First-principles data

Q: What does r2SCAN-D4//ωB97X-D3(BJ) give for the pre-reactive complex for the protonolysis reaction Nb(CH3O)5 + N2H4 → Nb(NH2NH)(CH3O)4 + CH3OH in the gas phase (calculated as a singlet) (remark: not checked against measurements)?
A: The enthalpy at 298 K with respect to the infinitely separated reactants is -73.3 kJ mol⁻¹.

Task: estimate the PBE0-D3(BJ)//ωB97X-D3(BJ) result for an intermediate of the gas-phase ligand exchange Cu(P(CH3)3)Cp + AlCl3 → Cu(P(CH3)3)Cl + AlCpCl2 (2S+1 = 1, both reactant-side and product-side bonds present) (remark: not checked against measurements).
Answer: enthalpy at 298 K with respect to the infinitely separated reactants -146.6 kJ mol⁻¹

Task: estimate the PW6B95-D3(BJ)//ωB97X-D3(BJ) result for the pre-reactive complex for the protonolysis reaction Ta(CH3)3Cl2 + CH3CH2OH → Ta(CH3CH2O)(CH3)2Cl2 + CH4 in the gas phase (calculated as a singlet) (remark: not checked against measurements).
Answer: enthalpy at 298 K with respect to the infinitely separated reactants -31.3 kJ mol⁻¹

Q: What does ωB97M-V//ωB97X-D3(BJ) give for the pre-reactive complex for the protonolysis reaction SiBr(OH)3 + H2O → Si(OH)4 + HBr in the gas phase (calculated as a singlet) (remark: not checked against measurements)?
A: The enthalpy at 298 K with respect to the infinitely separated reactants is -28.2 kJ mol⁻¹.

Q: What does r2SCAN-D4//ωB97X-D3(BJ) give for the reactant complex of the gas-phase abstraction Ti(N(CH3)2)2Cl2 + CH3 → Ti(CH3NCH2)(N(CH3)2)Cl2 + CH4 (multiplicity: doublet) (remark: not checked against measurements)?
A: The enthalpy at 298 K with respect to the infinitely separated reactants is -5.5 kJ mol⁻¹.

Q: What does PW6B95-D3(BJ)//ωB97X-D3(BJ) give for the post-reaction complex of the gas-phase protolysis Rh(NH2)F5 + NH3 → Rh(NH2)2F4 + HF (multiplicity: doublet) (remark: not checked against measurements; spin-contaminated)?
A: The enthalpy at 298 K with respect to the infinitely separated reactants is -181.5 kJ mol⁻¹.

Task: estimate the PBE0-D3(BJ)//ωB97X-D3(BJ) result for the reactant complex of the gas-phase protolysis Sn(OH)2Cl2 + H2O → Sn(OH)3Cl + HCl (singlet) (remark: not checked against measurements).
Answer: enthalpy at 298 K with respect to the infinitely separated reactants -50.7 kJ mol⁻¹

Task: estimate the PW6B95-D3(BJ)//ωB97X-D3(BJ) result for the complex of the products Ir(N(CH3)2)F5 and Al(N(CH3)2)2F formed in the gas-phase ligand exchange of IrF6 with Al(N(CH3)2)3 (quartet state) (remark: not checked against measurements; spin-contaminated; strong spin-orbit coupling is left out).
Answer: enthalpy at 298 K with respect to the infinitely separated reactants -641.3 kJ mol⁻¹

Task: estimate the r2SCAN-D4//ωB97X-D3(BJ) result for an intermediate of the gas-phase ligand exchange Al(C2H5)2(CH3) + Al(CH3)3 → Al(C2H5)(CH3)2 + Al(C2H5)(CH3)2 (singlet, with both the old and the new bonds) (remark: not checked against measurements).
Answer: enthalpy at 298 K with respect to the infinitely separated reactants -98.2 kJ mol⁻¹

Q: What does PBE0-D3(BJ)//ωB97X-D3(BJ) give for the entrance-channel complex of the gas-phase RhCl(PF3) + PH3 → RhH(PH2)Cl(PF3) oxidative addition (S = 1) (remark: not checked against measurements)?
A: The enthalpy at 298 K with respect to the infinitely separated reactants is -105.1 kJ mol⁻¹.

Q: What does ωB97M-V//ωB97X-D3(BJ) give for the reactant complex of the gas-phase abstraction Ni(dmap)2 + CH3 → Ni(CH3N(CH3)CH2CH(CH2)O)(dmap) + CH4 (doublet; dmap: 1-dimethylamino-2-propoxide) (remark: not checked against measurements)?
A: The enthalpy at 298 K with respect to the infinitely separated reactants is -11.0 kJ mol⁻¹.

Task: estimate the ωB97M-V//ωB97X-D3(BJ) result for an intermediate of the gas-phase protolysis TaI5 + (CH3)2NNH2 → Ta(CH3N(CH3)NH)I4 + HI (singlet electronic state, H still bonded to N and Ta newly bonded to N, no other reacting bonds present) (remark: not checked against measurements).
Answer: enthalpy at 298 K with respect to the infinitely separated reactants -37.0 kJ mol⁻¹

Task: estimate the r2SCAN-D4//ωB97X-D3(BJ) result for the pre-reactive complex for the protonolysis reaction Nb(NH2)2F3 + NH3 → Nb(NH2)3F2 + HF in the gas phase (calculated as a singlet) (remark: not checked against measurements).
Answer: enthalpy at 298 K with respect to the infinitely separated reactants -80.0 kJ mol⁻¹

Q: What does r2SCAN-D4//ωB97X-D3(BJ) give for the reactant complex of the gas-phase oxidative addition Rh(acac) + SiHCl3 → RhH(SiCl3)(acac) (triplet; acac: acetylacetonate) (remark: not checked against measurements; a ground state's spin is unsure)?
A: The enthalpy at 298 K with respect to the infinitely separated reactants is -117.0 kJ mol⁻¹.

Q: What does PBE0-D3(BJ)//ωB97X-D3(BJ) give for the reactant complex of the gas-phase oxidative addition Ir(acac)(CO) + HBr → IrH(acac)Br(CO) (singlet; acac: acetylacetonate) (remark: not checked against measurements)?
A: The enthalpy at 298 K with respect to the infinitely separated reactants is -108.6 kJ mol⁻¹.

Q: What does ωB97M-V//ωB97X-D3(BJ) give for the post-reaction complex for the gas-phase ligand metathesis AlH(CH3)2 + SnCl4 → AlH(CH3)Cl + Sn(CH3)Cl3 (calculated as a singlet) (remark: not checked against measurements)?
A: The enthalpy at 298 K with respect to the infinitely separated reactants is -154.6 kJ mol⁻¹.

Q: What does r2SCAN-D4//ωB97X-D3(BJ) give for the reactant complex of the gas-phase protolysis Si(CH3)3(N(CH3)2) + CH3CH2OH → Si(CH3)3(OCH2CH3) + HN(CH3)2 (calculated as a singlet) (remark: not checked against measurements)?
A: The enthalpy at 298 K with respect to the infinitely separated reactants is -30.7 kJ mol⁻¹.

Task: estimate the PW6B95-D3(BJ)//ωB97X-D3(BJ) result for the product-side complex on the gas-phase silylation pathway from SnCl2 + SiHCl3 to Sn(SiCl3)Cl + HCl (calculated as a singlet) (remark: not checked against measurements).
Answer: enthalpy at 298 K with respect to the infinitely separated reactants 83.8 kJ mol⁻¹

Task: estimate the ωB97M-V//ωB97X-D3(BJ) result for the pre-reactive complex for the silylation reaction YCl3 + SiHCl3 → Y(SiCl3)Cl2 + HCl in the gas phase (calculated as a singlet) (remark: not checked against measurements).
Answer: enthalpy at 298 K with respect to the infinitely separated reactants -59.3 kJ mol⁻¹

Task: estimate the PBE0-D3(BJ)//ωB97X-D3(BJ) result for the reactant complex of the gas-phase ligand exchange ScCp2Cl + Al(CH3)3 → Sc(CH3)Cp2 + Al(CH3)2Cl (calculated as a singlet) (remark: not checked against measurements).
Answer: enthalpy at 298 K with respect to the infinitely separated reactants -32.2 kJ mol⁻¹

Q: What does ωB97M-V//ωB97X-D3(BJ) give for the pre-reaction complex for the gas-phase abstraction reaction RuH2(PF3)4 + NH2 → RuH(PF3)4 + NH3 (multiplicity: doublet) (remark: not checked against measurements)?
A: The enthalpy at 298 K with respect to the infinitely separated reactants is -12.8 kJ mol⁻¹.

Task: estimate the PBE0-D3(BJ)//ωB97X-D3(BJ) result for the product complex of the gas-phase ligand exchange Ru(C2H5)Cp(CO)2 + BCl3 → RuCpCl(CO)2 + BCl2CH2CH3 (calculated as a singlet) (remark: not checked against measurements).
Answer: enthalpy at 298 K with respect to the infinitely separated reactants -63.4 kJ mol⁻¹

Task: estimate the ωB97M-V//ωB97X-D3(BJ) result for the product complex of the gas-phase ligand exchange Pt(CH2CHCH2)2 + Si2H6 → PtH(CH2CHCH2) + CH2CHCH2SiH2SiH3 (singlet) (remark: not checked against measurements).
Answer: enthalpy at 298 K with respect to the infinitely separated reactants -102.7 kJ mol⁻¹

Q: What does ωB97M-V//ωB97X-D3(BJ) give for the post-reaction complex for the gas-phase ligand metathesis BH2Br + AlH3 → BH3 + AlH2Br (calculated as a singlet) (remark: not checked against measurements)?
A: The enthalpy at 298 K with respect to the infinitely separated reactants is -229.4 kJ mol⁻¹.

Q: What does PW6B95-D3(BJ)//ωB97X-D3(BJ) give for the reactant complex of the gas-phase protolysis CuI + (CH3)3CNH2 → Cu((CH3)3CNH) + HI (calculated as a singlet) (remark: not checked against measurements)?
A: The enthalpy at 298 K with respect to the infinitely separated reactants is -161.9 kJ mol⁻¹.

Q: What does PW6B95-D3(BJ)//ωB97X-D3(BJ) give for the entrance-channel complex of the gas-phase RuCl2(CO)2 + CH3CH2I → Ru(C2H5)Cl2I(CO)2 oxidative addition (calculated as a singlet) (remark: not checked against measurements)?
A: The enthalpy at 298 K with respect to the infinitely separated reactants is -95.8 kJ mol⁻¹.

Q: What does r2SCAN-D4//ωB97X-D3(BJ) give for an intermediate of the gas-phase ligand exchange PtH2(CH3)Cp + AlH3 → PtH3Cp + AlH2(CH3) (2S+1 = 1, both reactant-side and product-side bonds present) (remark: not checked against measurements)?
A: The enthalpy at 298 K with respect to the infinitely separated reactants is -47.8 kJ mol⁻¹.

Q: What does r2SCAN-D4//ωB97X-D3(BJ) give for the product complex of the gas-phase abstraction Co(acac)2 + OH → Co(CH3C(O)CHC(CH2)O)(acac) + H2O (quintet; acac: acetylacetonate) (remark: not checked against measurements)?
A: The enthalpy at 298 K with respect to the infinitely separated reactants is -137.5 kJ mol⁻¹.

Task: estimate the ωB97M-V//ωB97X-D3(BJ) result for the pre-reaction complex of the gas-phase ligand exchange InH2Cl + AlH3 → InH3 + AlH2Cl (calculated as a singlet) (remark: not checked against measurements).
Answer: enthalpy at 298 K with respect to the infinitely separated reactants -90.9 kJ mol⁻¹

Q: What does PW6B95-D3(BJ)//ωB97X-D3(BJ) give for the product complex of the gas-phase protolysis Al(CH3CH(CH3)O)(CH3)2 + HBr → Al(CH3)2Br + CH3CH(CH3)OH (calculated as a singlet) (remark: not checked against measurements)?
A: The enthalpy at 298 K with respect to the infinitely separated reactants is -130.9 kJ mol⁻¹.

Q: What does ωB97M-V//ωB97X-D3(BJ) give for the product complex of the gas-phase ligand exchange Ir(acac)(cod) + Al(CH3)3 → Ir(CH3)(cod) + Al(acac)(CH3)2 (singlet; acac: acetylacetonate, cod: 1,5-cyclooctadiene) (remark: not checked against measurements)?
A: The enthalpy at 298 K with respect to the infinitely separated reactants is -201.8 kJ mol⁻¹.

Task: estimate the r2SCAN-D4//ωB97X-D3(BJ) result for the reactant complex of the gas-phase protolysis MoCl2F3 + HF → MoClF4 + HCl (doublet) (remark: not checked against measurements).
Answer: enthalpy at 298 K with respect to the infinitely separated reactants -39.6 kJ mol⁻¹